Calculated properties

1. Cu-for-Co substitution at the coincidence-site-lattice interface of CoSi$_2$(111) (Si-terminated) and Ru(0001), lowest-energy site, 1 solute per 0.86 nm², 7:13 coincidence of surface cells, 5.2° rotation, Ru strained 2% and 2%: r²SCAN (remark: an idealized interface, with no sites tried inside the Ru) r$_{min}$(Cu–Si) measured from the solute 2.53 Å, r$_{min}$(Cu–Ru) measured from the solute 2.76 Å, QTAIM charge of the Cu solute -0.15 e, V$_{Voronoi}$ of the Cu solute 14.2 Å^3
2. Cu substituting for Mo at the coincidence interface of tetragonal MoSi2(110) with β-Si3N4(0001), most stable site, one solute atom per 0.53 nm², matched at 3:1 surface cells, rotated by 29.9°, Si3N4 strained by 3.1% and 2.8%: r²SCAN (remark: an idealized interface, with no sites tried inside the Si3N4) r$_{min}$(Cu–Si) measured from the solute 2.50 Å, r$_{min}$(Cu–Mo) measured from the solute 3.10 Å, r$_{min}$(Cu–N) measured from the solute 3.33 Å, QTAIM charge of the Cu solute -0.25 e, V$_{Voronoi}$ of the Cu solute 15.2 Å^3